At the r2SCAN+rVV10 level, a (311̄)-oriented surface of monoclinic Ca₄TeS₃ [C2/m] shows an ionization potential of 5.0 eV.